DFT results

Formula & Symmetry & Theory & E_f [eV per atom] \\
\hline
Mn2RhGeO6 & #146 & r2SCAN+U & -1.7 \\